Simulation summary

Q: What does ωB97M-V//ωB97X-D3(BJ) give for gaseous SiFClBr2 (name: dibromochlorofluorosilane)?
A: The change in the cation's energy on relaxing from the neutral's geometry is -0.54 eV.

Q: What does ωB97M-V//ωB97X-D3(BJ) give for gaseous Ta(O)H (name: hydridooxotantalum) (remark: a ground state's spin is unsure)?
A: The change in the cation's energy on relaxing from the neutral's geometry is -0.13 eV and the change in the anion's energy on relaxing from the neutral's geometry is -0.02 eV.

Q: What does ωB97M-V//ωB97X-D3(BJ) give for gaseous MoO2Cl2(OMe2) (name: dichloro(dimethyl ether)dioxomolybdenum)?
A: The change in the cation's energy on relaxing from the neutral's geometry (the cation is in loosely held pieces) is -1.05 eV and the change in the anion's energy on relaxing from the neutral's geometry (the anion is in loosely held pieces) is -0.99 eV.

Q: What does ωB97M-V//ωB97X-D3(BJ) give for gaseous Ir(dmae) (name: (2-dimethylaminoethoxo)iridium)?
A: The change in the cation's energy on relaxing from the neutral's geometry is -0.20 eV.

Task: estimate the ωB97M-V//ωB97X-D3(BJ) result for gaseous Zr(MeCp) (name: (methylcyclopentadienyl)zirconium) (remark: a ground state's spin is unsure).
Answer: change in the cation's energy on relaxing from the neutral's geometry -0.02 eV

Q: What does ωB97M-V//ωB97X-D3(BJ) give for gaseous ReI4 (name: rhenium tetraiodide)?
A: The change in the cation's energy on relaxing from the neutral's geometry is -0.31 eV and the change in the anion's energy on relaxing from the neutral's geometry is -0.94 eV.

Task: estimate the ωB97M-V//ωB97X-D3(BJ) result for gaseous SiF3(NEt2) (name: (diethylamino)trifluorosilane).
Answer: change in the cation's energy on relaxing from the neutral's geometry -0.53 eV

Task: estimate the ωB97M-V//ωB97X-D3(BJ) result for gaseous HiPr-amd (name: N,N'-diisopropylacetamidine).
Answer: change in the cation's energy on relaxing from the neutral's geometry -0.35 eV

Task: estimate the ωB97M-V//ωB97X-D3(BJ) result for gaseous TeMe(vinyl) (name: methyl(vinyl)tellurium).
Answer: change in the cation's energy on relaxing from the neutral's geometry -0.06 eV

Q: What does ωB97M-V//ωB97X-D3(BJ) give for gaseous Bi(NMe2)3 (name: tris(dimethylamido)bismuth)?
A: The change in the cation's energy on relaxing from the neutral's geometry is -0.48 eV.

Task: estimate the ωB97M-V//ωB97X-D3(BJ) result for gaseous Nb(OMe)3 (name: trimethoxoniobium).
Answer: change in the cation's energy on relaxing from the neutral's geometry -0.12 eV

Task: estimate the ωB97M-V//ωB97X-D3(BJ) result for gaseous WO(OMe)2 (name: dimethoxooxotungsten).
Answer: change in the cation's energy on relaxing from the neutral's geometry -0.17 eV